β-Si3N4(0001) with 6.0 NH2 and 6.0 NH per nm², band of the N-H stretch of weakly hydrogen-bonded NH2 bonded to Hf and Si (the lower in wavenumber of 2 such; one mode per cell) at the reacting site after the step N-H* + HfBr4 → N-HfBr3* + HBr, 1.5 nm² cell; rev-vdW-DF2 (remark: the product may have lower forms); mean length of the stretching bonds: 1.036 Å
α-cristobalite SiO₂(101) with a single-silanol density of 4.9 nm⁻², band of the Si-O stretch of OH bonded to Si (mixed with the bend of OH bonded to Si; motion of the slab's own bonds; 6 modes per cell) at the reacting site before the step O-H* + HfCp(NMe2)3 → O-Hf(C5H5)(NMe2)2* + HNMe2, 1.6 nm² cell; rev-vdW-DF2; mean length of the stretching bonds: 1.645 Å